Simulation summary

compound, symmetry, theory, volume per atom [Å^3/atom]
Ti3MoSi2, Cmmm, DFT (r2SCAN), 14.9
Ti-Ru compound TiRu3, P63/mmc, MACE-MPA-0 (machine-learned potential), 14.2
GaAl5P5As, Cm, OFR2, 20.7
ScPd4InGa2, P4/mmm, r2SCAN+D3(BJ)-ATM, 15.8